DFT results

At the r2SCAN meta-GGA level, EuPdSb (space group Pnma) shows an average QTAIM atomic volume of Eu of 20.0 Å³, an average QTAIM atomic volume of Pd of 23.0 Å³ and an average QTAIM atomic volume of Sb of 28.4 Å³.
According to r2SCAN meta-GGA, InSe2 (space group Cmcm) has an imaginary part of the interband dielectric function at 0.5 eV of 1.8, an imaginary part of the interband dielectric function at 0.75 eV of 8.8, an imaginary part of the interband dielectric function at 1 eV of 4.6, an imaginary part of the interband dielectric function at 1.25 eV of 6.1, an imaginary part of the interband dielectric function at 1.5 eV of 5.1 and an imaginary part of the interband dielectric function at 2 eV of 5.2.
At the r2SCAN+rVV10 level, Hg2Sb3Br (space group C2/c) shows an electron effective mass at 5° from [101] of 0.21 m_e, a m_e*[010] of 0.28 m_e and an electron effective mass at 11° from [10−1] of 1.4 m_e.
At the r2SCAN meta-GGA level, Y4C2F (space group Imma) shows a resistivity × MFP, worst axis of 30.0 ×10⁻¹⁶ Ω m².
According to r2SCAN+U, KNaV4O9·2H2O (space group C2/c) has an energy offset ΔE to the next same-spin valence band of 0.01 eV.
At the HSE06 hybrid DFT level, AgPt2F11 (space group I4/mcm) shows a largest magnitude of the magnetisation integrated over one Pt-centred atomic sphere of 0.40 μ_B.
According to r2SCAN meta-GGA, LaScMoO6 (space group P312) has a cell volume per atom of 14 Å^3/atom.
According to HSE06 hybrid DFT, K3AgHg2F9 (space group P-3m1) has a largest magnitude of the magnetisation integrated over one Ag-centred atomic sphere of 0.52 μ_B.
According to r2SCAN+rVV10 shifted to the HSE06 gap, Ag2HgSiTe3Se (space group Cm) has a n_∞ of 3.12, a high-frequency relative permittivity of 9.76, a n(589 nm) of 3.44, an optical anisotropy Δn in the long-wavelength limit of 0.410, a birefringence Δn at 589 nm of 0.171 and an E_onset (direct absorption, α = 1/μm) of 0.99 eV.
According to r2SCAN meta-GGA, VAlB (space group Cmcm) has an imaginary part of the interband dielectric function at 0.5 eV of 14, an imaginary part of the interband dielectric function at 0.75 eV of 13, an imaginary part of the interband dielectric function at 1 eV of 11, an imaginary part of the interband dielectric function at 1.25 eV of 11, an imaginary part of the interband dielectric function at 1.5 eV of 14 and an imaginary part of the interband dielectric function at 2 eV of 24.
According to r2SCAN meta-GGA, Sc2HfFe (space group Cmcm) has a size of the Hf NMR quadrupolar coupling C_Q of 1365 MHz, a highest Hf NQR frequency of 279 MHz, an EFG V_zz (Fe) of 1.17 ×10²¹ V/m² and an asymmetry parameter of the electric field gradient at Fe of 0.10.
According to r2SCAN meta-GGA, Y3Pd2PtSn3 (space group P-62m) has a resistivity × MFP, worst axis of 47.3 ×10⁻¹⁶ Ω m².